Computed values

ordered InTe0.5Se0.5, ultrathin sheet by revTPSS (remark: doubtful) -> VBM depth below vacuum 5.52 eV
MgO (Fm-3m, #225), (110) facet, thickness t = 7.5 Å by PBEsol+D3(BJ) -> VBM depth below vacuum 4.33 eV [experiment: MgO (Fm-3m): ionisation energy 6.7 eV (MIES)]
antifluorite Li2S (Fm-3m), (110) surface, 8.1 Å film by DFT (PBE) -> VBM depth below vacuum 5.40 eV
Sn2SSe (Amm2), sheet, 2 layers by rev-vdW-DF2 (remark: doubtful) -> VBM depth below vacuum 4.53 eV
HfO2 (P42/nmc), (100) surface, 5.4 Å film by DFT (PBEsol) -> VBM depth below vacuum 4.65 eV
GaAl2PAs2 (P3m1), (11-20) surface, 7.9 Å film by r2SCAN meta-GGA -> VBM depth below vacuum 5.63 eV
GeSi5 (I-4m2, #119), (100) facet, film thickness: 3.9 Å, termination: H by DFT (PBE) -> VBM depth below vacuum 4.99 eV
ordered Hf0.5Ti0.5O2 (P21, #4), (001) facet, thickness t = 15.2 Å by DFT (PBEsol) -> VBM depth below vacuum 4.17 eV
SiO2 (C2221, #20), (110) facet, thickness t = 13.0 Å by DFT (PBEsol) -> VBM depth below vacuum 6.49 eV [experiment: SiO2 (amorphous): ionisation energy 9.4 eV]
ordered Sn0.5Ge0.5O2 (P2/c, #13), (001) facet, thickness t = 7.6 Å by r2SCAN meta-GGA -> VBM depth below vacuum 7.69 eV
CuPt-ordered InGaSb2 (R3m), (11-20) surface, 4.5 Å film by HSEsol -> VBM depth below vacuum 5.31 eV
InAlAsSb (R3m, #160), (11-20) facet, thickness t = 8.8 Å by DFT (PBEsol) -> VBM depth below vacuum 4.85 eV